1. amorphous-phase InGaZnO$_4$, In atom (with a share of the trapped electrons; neighbours O at 2.15, 2.15, 2.22, 2.23 and 2.50 Å; nearest metal In at 2.98 Å; 2.0 Å from the defect) at an O vacancy holding one H (charge -1; as H on metal; the missing O was bonded to 2 Ga and 1 Zn; nearest metals In at 2.0 Å, In at 2.1 Å, In at 2.4 Å, Ga at 2.8 Å and Ga at 3.5 Å): LAK on r²SCAN geometries (remark: such values missed their lab check, which had only other elements; a learned potential made the glass; it may ionize in a larger cell; metals trap two of the electrons, and in HSE06 such forms are almost never as stable as charge +1) ¹¹⁵In quadrupole coupling C_Q (eQV_zz/h) 160 MHz, asymmetry parameter of the nuclear quadrupole interaction 0.72
2. amorphous In-Ga-Zn oxide (In:Ga:Zn = 2:3:1), In atom (bonded to 6 O at 2.08 to 2.40 Å), defect-free, quenched sample 1: DFT (r2SCAN) (remark: such values missed their lab check, which had only other elements; a learned potential made the glass) ¹¹⁵In quadrupole coupling C_Q (eQV_zz/h) 330 MHz, asymmetry parameter of the nuclear quadrupole interaction 0.53
3. amorphous InGaZnO_x (In/Ga/Zn molar ratio 4/1/1), In atom (with a share of the trapped electrons; neighbours O at 2.10, 2.15, 2.18 and 2.33 Å; nearest metal In at 3.04 Å; 5.82 Å from the defect) at interstitial H (charge -1; as a hydroxyl; nearest metals Ga at 2.4 Å, In at 2.6 Å, In at 2.7 Å, In at 2.8 Å and In at 3.2 Å): DFT (r2SCAN) (remark: such values missed their lab check, which had only other elements; a learned potential made the glass; metals trap two of the electrons, and in HSE06 such forms are almost never as stable as charge +1; includes a lasting rearrangement of the glass) ¹¹⁵In quadrupole coupling C_Q (eQV_zz/h) 277 MHz, asymmetry parameter of the nuclear quadrupole interaction 0.26
4. amorphous InGaZnO_x (In/Ga/Zn molar ratio 2/2/1), In atom (bonded to 5 O at 2.03 to 2.29 Å), non-defective cell, melt-quench realization 5: LAK on r²SCAN geometries (remark: such values missed their lab check, which had only other elements; a learned potential made the glass) ¹¹⁵In quadrupole coupling C_Q (eQV_zz/h) -265 MHz